Calculated properties

At the DFT-PBEsol level, V2Cu2C (R-3m) shows a N(E) within ~0.2 eV of EF of 0.804 states/eV per atom, a Hill shear modulus of 51.37 GPa, a Young's modulus (Voigt–Reuss–Hill average) of 140.6 GPa, an elastic tensor component C11 of 257.8 GPa, an elastic tensor component C12 of 130.2 GPa and an elastic tensor component C13 of 144.0 GPa.

At the DFT-PBEsol level, NiIn2 (Fm-3m) ((001)-plane biaxial strain: -1%) shows a N(E) within ~0.2 eV of EF of 0.434 states/eV per atom, an average band velocity magnitude at EF of 9.818 10⁵ m/s, a strain energy Es of 2.093 meV per atom and an avg. in-plane stress (+ = tension) of -1.720 GPa.

According to DFT-HSE06, CsRbAuF6 (Cm) ((010)-plane biaxial strain: +3%) (remark: doubtful: the average over energy may be far from the value at the Fermi level itself, and can even change the other way) has a N(E) within ~0.2 eV of EF of 0.585 states/eV per atom.

At the DFT-PBEsol level, ordered Mg0.75Hg0.25O (P4/mmm) shows a N(E) within ~0.2 eV of EF of 0.052 states/eV per atom, a Hill shear modulus of 59.10 GPa, a Young's modulus (Voigt–Reuss–Hill average) of 155.7 GPa, an elastic tensor component C11 of 268.1 GPa, an elastic tensor component C12 of 95.08 GPa and an elastic tensor component C13 of 102.4 GPa.

At the DFT-HSE06 level, Ru3PdAl4 (Pmmm) shows a N(E) within ~0.2 eV of EF of 0.226 states/eV per atom.

At the r2SCAN+SOC level, Ge2Si3C3 (P3m1) shows a N(E) within ~0.2 eV of EF of 0.206 states/eV per atom.

According to LAK, Hf4WCr (P4/mmm) has a N(E) within ~0.2 eV of EF of 1.141 states/eV per atom, a spin polarization near EF of 11.30 % and a highest spin moment of any atom of 3.191 μB.

According to r2SCAN-L, Pb3CGe2 (I-4m2) has a N(E) within ~0.2 eV of EF of 0.312 states/eV per atom.

At the SCAN level, MgLaCu2Ge2 (P-3m1) shows a N(E) within ~0.2 eV of EF of 0.360 states/eV per atom.

At the DFT-PBEsol level, Ba2Al7Sn (P-4m2) (using the Ba2Al7Ge cell parameters) shows a N(E) within ~0.2 eV of EF of 0.252 states/eV per atom.

According to PBEsol+SOC, Ti2Zn (P63/mmc) (on the lattice of Ti2Al) has a N(E) within ~0.2 eV of EF of 1.656 states/eV per atom, a highest spin moment of any atom of 0.287 μB and a magnitude of the largest atomic orbital magnetic moment of 0.005 μB.

According to MS1, Cd4SnSe5 (I4/mmm) ([110] axis strained uniaxially by +1%) has a N(E) within ~0.2 eV of EF of 0.156 states/eV per atom.

According to mBEEF, BaCu2Si (Pmmn) has a N(E) within ~0.2 eV of EF of 0.278 states/eV per atom.

According to DFT-PBEsol, W2Nb (Cmmm) (using the W2Mo cell parameters) has a N(E) within ~0.2 eV of EF of 0.427 states/eV per atom, an isotropically averaged Drude plasma energy of 7.976 eV and a ρ0λ averaged over transport directions of 7.521 10⁻¹⁶ Ω m².

At the DFT (LDA) level, B19 TiPt (Pmma) (under biaxial strain of +2% in the (001) plane, other dimensions fixed) shows a N(E) within ~0.2 eV of EF of 1.100 states/eV per atom and an average band velocity magnitude at EF of 3.132 10⁵ m/s.

At the DFT-PBEsol level, BaCuSn3 (I4mm) shows a N(E) within ~0.2 eV of EF of 0.270 states/eV per atom, a Hill shear modulus of 25.64 GPa, a Young's modulus (Voigt–Reuss–Hill average) of 66.65 GPa, an elastic tensor component C11 of 80.38 GPa, an elastic tensor component C12 of 52.36 GPa and an elastic tensor component C13 of 36.08 GPa.

According to DFT (LDA), ordered Hf1.5Zr0.5CN (P4/mmm) has a N(E) within ~0.2 eV of EF of 0.215 states/eV per atom.

According to DFT-PBEsol, ordered MoSi0.5Ge0.5 (Pmmm) has a N(E) within ~0.2 eV of EF of 0.805 states/eV per atom, an average band velocity magnitude at EF of 5.289 10⁵ m/s, a Hill shear modulus of 66.04 GPa, a Young's modulus (Voigt–Reuss–Hill average) of 178.6 GPa, an isotropically averaged Drude plasma energy of 7.523 eV and a ρ0λ averaged over transport directions of 5.710 10⁻¹⁶ Ω m².

At the rVV10+SOC level, CeHI2 (P63/mmc) shows a N(E) within ~0.2 eV of EF of 1.563 states/eV per atom, a highest spin moment of any atom of 0.929 μB and a magnitude of the largest atomic orbital magnetic moment of 0.738 μB.

At the DFT-HSE06 level, TiGaAl2 (I4/mmm) (on the lattice of ZrGaAl2) shows a N(E) within ~0.2 eV of EF of 0.310 states/eV per atom and an average band velocity magnitude at EF of 6.856 10⁵ m/s.

According to DFT-HSE06, ordered Hf1.5Ti0.5CN (P4mm) has a N(E) within ~0.2 eV of EF of 0.188 states/eV per atom.

At the DFT (LDA) level, Mg2Pd2Al (Immm) shows a N(E) within ~0.2 eV of EF of 0.374 states/eV per atom.

According to HISS, CrB-type NiB (-4.5% [010] uniaxial strain, lateral dimensions fixed) has a N(E) within ~0.2 eV of EF of 0.166 states/eV per atom, an average band velocity magnitude at EF of 7.338 10⁵ m/s, a strain energy Es of 29.57 meV per atom and a uniaxial stress (tension positive) of -28.98 GPa.

According to DFT-r2SCAN, NiAgCu3 (Imm2) (under biaxial strain of +3% in the (001) plane, other dimensions fixed) has a N(E) within ~0.2 eV of EF of 0.435 states/eV per atom.

At the DFT-PBEsol level, Ta5Co (C2/m) shows a N(E) within ~0.2 eV of EF of 0.731 states/eV per atom, a Hill shear modulus of 76.96 GPa, a Young's modulus (Voigt–Reuss–Hill average) of 206.6 GPa, a Poisson's ratio (Hill) of 0.342, a polycrystalline longitudinal sound velocity of 4.437 km/s and a shear sound speed (polycrystalline) of 2.175 km/s.

At the HISS level, L21 HfCo2Sn shows a N(E) within ~0.2 eV of EF of 0.326 states/eV per atom, a spin polarization near EF of -52.17 % and a highest spin moment of any atom of 1.548 μB.

At the DFT-r2SCAN level, BaMg2Cu2 (I4/mmm) (using the CaMg2Cu2 cell parameters) shows a N(E) within ~0.2 eV of EF of 0.499 states/eV per atom.

According to DFT (LDA), MgHfPd2 (Fm-3m) ((111)-plane biaxial strain: +1%) has a N(E) within ~0.2 eV of EF of 0.590 states/eV per atom and an average band velocity magnitude at EF of 5.996 10⁵ m/s.

According to r2SCAN+rVV10, Y2HfInN (P4/mmm) has a N(E) within ~0.2 eV of EF of 0.684 states/eV per atom.

At the DFT (LDA) level, Ag5Sn (C2) ((100)-plane biaxial strain: -3%) shows a N(E) within ~0.2 eV of EF of 0.269 states/eV per atom and an avg. in-plane stress (+ = tension) of -5.094 GPa.

At the MS2 level, LaCo2BGe (I4mm) shows a N(E) within ~0.2 eV of EF of 0.516 states/eV per atom.

At the DFT-r2SCAN level, PtTe2 (P-3m1) (+1% [11-20] uniaxial strain, lateral dimensions fixed) shows a N(E) within ~0.2 eV of EF of 0.379 states/eV per atom, an average band velocity magnitude at EF of 5.016 10⁵ m/s, a strain energy Es of 1.218 meV per atom and a uniaxial stress (tension positive) of 1.473 GPa.